DFT results

According to PBEsol on HSE06 geometries, F on O's site next to a vacancy of O in monoclinic HfO2 (P21/c) (charge 0, spin 1/2, on the O site with 4 Hf at a mean 2.20 Å and the O site with 3 Hf at a mean 2.08 Å, about C1 symmetry, nucleus: Hf with 6 O at 2.03 to 2.28 Å, 3.28 Å from the atom with the most spin) (remark: hardly checked against measurements for such a metal; the orbital term is left out, and may be large; the isotropic part lacks core polarization) has a ¹⁷⁷Hf Fermi contact hyperfine interaction of 3.38 MHz and a dipolar ¹⁷⁷Hf hyperfine coupling constant T (A∥ = a<sub>iso</sub> + 2T) of -2.60 MHz.